[PBEsol] Hf₀.₅Zr₀.₅O₂:Ga (Pca2₁, 6.25% cation-site substitution, 1.56% of O sites vacant for charge balance), (111) layer under equibiaxial strain of +1%, one Hf₁₅Zr₁₅Ga₂O₆₃ special quasi-random cell, domain-wall-free switching with interchange of spacer and polar sublayers (remark: not checked against measurements): barrier height for polarization switching = 42.0 meV per formula unit, end-point energy difference of the switching path (final minus initial) at fixed dopant arrangement = 23.9 meV per formula unit, Psp (half the switching charge along c) = 43.9 μC/cm²
[PBEsol] otherwise hydrogen-terminated Ge(110) surface, band of the bend of SiH bonded to two Cl and Ge (the higher in wavenumber of 2 such; one mode per cell) at the reacting site after the step SiH2Cl2(g) → SiHCl2* + H* (at two bonded surface atoms (bare Ge and bare Ge)), supercell cross-section 1.4 nm² (remark: the product may have lower forms): harmonic vibrational frequency = 727 1/cm
[r2SCAN] wurtzite AlN doped with 16.7% Dy on the cation sites, stress-free, Al₄₀Dy₈N₄₈ SQS supercell, one configuration, monodomain (remark: not checked against measurements): piezoelectric modulus e33 = 1.65 C/m2, piezoelectric modulus e31 = -0.68 C/m2, piezoelectric modulus e15 = -0.36 C/m2, clamped-film piezoelectric coefficient e31,f = -1.32 C/m2
[PBEsol] wurtzite GaN doped with 16.7% Sc on the cation sites, (0001) film, εxx = εyy = +2%, single SQS cell (Ga₄₀Sc₈N₄₈), single ferroelectric domain (remark: the same calculation in r2SCAN+rVV10 missed its lab check): piezoelectric modulus d33,f of a laterally clamped film along the surface normal = 6.46 pm/V
[optB88-vdW on rev-vdW-DF2 geometries] bare (111)-oriented copper surface, ordered monolayer of the phosphonic acid C11H26NO3P (R-PO(OH)2 → RPO3H* + ½ H2, R = 11-aminoundecyl), molecules packed at 4.55 per nm², 1 to a cell (remark: not checked against measurements): energy of reaction per attached molecule starting from the unfunctionalised substrate and the gas (negative if downhill) = -2.80 eV
[r2SCAN with HSE06 band edges] tetragonal BaTiO₃ (space group P4mm, tetragonal), substitutional ruthenium on the titanium site (remark: the perfect host is probably unstable at 0 K; less sure for a partly filled d or f shell; a charge may not be stable; the host's gap is unsure): trap level Et − Ev (+4/+3) = 0.63 eV, trap depth Ec − Et (+4/+3) = 2.68 eV, trap level Et − Ev (+3/+2) = 0.70 eV, trap depth Ec − Et (+3/+2) = 2.60 eV, trap level Et − Ev (+2/+1) = 0.91 eV, trap depth Ec − Et (+2/+1) = 2.40 eV
[r2SCAN+rVV10] pseudomorphic Nb/W(110): epitaxial strain vs. relaxed bcc (110) of the film material (tension > 0) = -4.0 %
[rev-vdW-DF2] CH₃ adsorbed on Rh(111) with a precoverage of 9.9 CO nm⁻², cell cross-section 1.01 nm^2: net charge of the adsorbed species by Bader analysis = 0.00 e, adsorbate-induced work function change = -0.22 eV, maximum harmonic vibrational wavenumber of the adsorbate = 3143 1/cm
[r2SCAN] amorphous In-Ga-Zn oxide (In:Ga:Zn = 5:1:3), 12 O atoms (those within 4 Å of the defect) at an O vacancy (charge +2; the missing O was bonded to 2 In and 2 Zn; nearest metals Zn at 2.3 Å, In at 2.6 Å, Zn at 2.8 Å, In at 2.8 Å and Ga at 3.1 Å) (remark: not checked against measurements; a learned potential made the glass; includes a lasting rearrangement of the glass; without the cell's charged background, about 0.2 eV higher per unit of positive charge): mean O 1s binding energy shift in the initial-state approximation, relative to the same atoms without the defect = 0.16 eV
[HSE06] Hf₀.₅Zr₀.₅O₂:Gd (Pca2₁, 6.25% cation-site substitution, 1.56% of O sites vacant for charge balance), zero stress, one Hf₁₅Zr₁₅Gd₂O₆₃ special quasirandom structure (SQS): mean static relative permittivity at constant strain = 23.0, clamped static relative permittivity along a (long axis) = 19.8, static dielectric constant along b at fixed strain = 24.2, static dielectric constant parallel to the polarization axis c at constant strain = 24.9
[HSE06] interstitial hydrogen close to the interface between Al₂O₃ and GaN(0001), Ga-face (0001) GaN against a-Al₂O₃, interface 1, 0.6 Å into the amorphous side, neighbours 1 O (charge +1) or 1 Al (charge -1) (remark: one site in one model; one charge is only metastable; its depth differs with its charge; this method missed its lab check; includes rebonding): configuration coordinate displacement ΔQ for the +1/0 transition = 6.4 amu^½ Å
[PBEsol + Boltzmann transport with a constant mean free path] hexagonal LuAgSn (space group P6̄2m, hexagonal), DFT-r2SCAN optimised crystal structure (remark: the same calculation in r2SCAN missed its lab check; so anisotropic that a polycrystal's value can lie far from the mean): normal Hall coefficient at 295 K (low field along a, negative for n-type conduction) = -13.0 ×10⁻¹⁰ m³/C, normal Hall coefficient at 295 K in a weak magnetic field parallel to c (negative for n-type conduction) = 53.2 ×10⁻¹⁰ m³/C, direction-averaged ordinary low-field Hall coefficient RH at 295 K (negative for electrons) = 9.06 ×10⁻¹⁰ m³/C
[ωB97M-V/C-PCM//B3LYP-D4] wet-etch step in which aqueous H₂O₂ breaks the Y-O bond of the Y₂O₃ cluster model YCl₂(H₂O)-OY(OH)₂(H₂O) while keeping its own O-O bond, 3 additional explicit waters, etchant concentration 1 mol/L, via initial coordination of the entering group to the metal (remark: this method missed its lab check; the metal has fewer neighbors than in many solids, so may react far more easily than its film; the metal may hold too few waters; ωB97M-V's barriers on metals are below measured ones; forms with a further bridge, which can be much lower, were left out): free energy of activation ΔG_act (25 °C, max. rise from reactants or any prior minimum) = 56.9 kJ mol⁻¹, decadic logarithm of the Eyring–Polanyi rate per bond in s⁻¹ at 25 °C with etchant at 1 mol dm⁻³ = 2.8
[LAK on r2SCAN geometries] amorphous Ga-Zn oxide (Ga:Zn = 1:5), O atom (bonded to 4 Zn; 3.54 Å from the defect) at an O vacancy holding two H (charge +2; as one H on metal and a hydroxyl; the missing O was bonded to 2 Ga and 1 Zn; nearest metals Ga at 1.4 Å, Zn at 1.9 Å, Ga at 2.3 Å, Zn at 3.6 Å and Zn at 3.6 Å) (remark: such values missed their lab check; a learned potential made the glass; includes a lasting rearrangement of the glass; the sign means little, as η is near 1): oxygen-17 quadrupolar coupling C_Q = 2.23 MHz
[HSE06] monoclinic HfZrO₄ (space group Pc, monoclinic), substitutional platinum on the hafnium site, spin magnetic moments of 0 and 1 μB in charge states -2 and -3, respectively, metastable in charge state -3 (remark: one charge is never the lowest (negative U); such values missed their lab check): Franck–Condon shift dFC in charge state -2, from the geometry of charge state -3 = 1.50 eV, Huang–Rhys factor in charge state -2, starting from the geometry of charge state -3 = 30, effective vibrational energy ħΩ of the charge -2 state along the -2/-3 configuration coordinate = 46 meV, Franck–Condon shift dFC in charge state -3, from the geometry of charge state -2 = 1.29 eV, Huang–Rhys factor in charge state -3, starting from the geometry of charge state -2 = 30, effective vibrational energy ħΩ of the charge -3 state along the -2/-3 configuration coordinate = 38 meV
[HSE06-D3(BJ)//r2SCAN+rVV10] (111)-oriented silicon in which every top surface atom carries one H atom, etch step (*Si)3Si• + CF4(g) → (*Si)3SiF + CF3(g) (the dangling bond taking F from CF4), supercell cross-section 1.15 nm² (remark: its k-points omit Γ, so the gap may be too wide): calculated Eg of the thin slab before reaction, surface states included = 1.49 eV, E_HOMO (slab, before reaction, vs. vacuum) = -5.30 eV, position of the slab's lowest empty level prior to reaction, with the vacuum level set to zero = -3.80 eV, calculated transition-state bandgap of the thin slab with surface states = 1.05 eV, calculated gap between the highest occupied and lowest unoccupied levels of the thin slab, surface states included, after the step and loss of any gaseous product = 1.84 eV, E_HOMO − E_vac of the slab (after the step, any gaseous product desorbed) = -5.50 eV